r2SCAN predicts that the Ti2AgLiN2S2(110) surface in Pmm2 (remark: perhaps lowered by a distortion) has a γ_surf of 2.1 J/m^2.
r2SCAN+rVV10 predicts that TiY4Sb5 in P-3m1 has a formation energy from the elements of -1.2 eV atom⁻¹.
r2SCAN gives Mn4OsIr2Ga in I-4m2 a crystal density of 12.93 g/cm³, a formation energy with respect to competing phases of 118 meV atom⁻¹, a cohesive energy per atom of 5.01 eV atom⁻¹ and a density of states at the Fermi level of 0.55 per eV per atom.
r2SCAN+rVV10 predicts that BeZnSe2 in Pna21 has a crystal density of 4.93 g/cm³, a formation energy with respect to competing phases of 12 meV atom⁻¹ and a cohesive energy per atom of 3.62 eV atom⁻¹.
r2SCAN gives the LiO2(0001) surface in R-3m a γ_surf of 0.5 J/m^2.
r2SCAN gives ScMoN2 in C2/m an atomic volume of 11 Å³/atom.
r2SCAN+U gives Mn2Au2O5 in R-3m an atomic volume of 13 Å³/atom.
r2SCAN predicts that PdOsLu in P1 has a computed band-gap energy of 0.0 eV.